| formula | case | method | remark | magnitude of the net spin population on the first reactant's atoms |
|---|---|---|---|---|
| TS of the addition channel leading to Cr(NH2O)(OH)Cl2 in the gas-phase reaction of CrO2Cl2 with NH3 | singlet path, step 1 of 2 | ωB97X-D3(BJ) | spin-contaminated | 0.27 |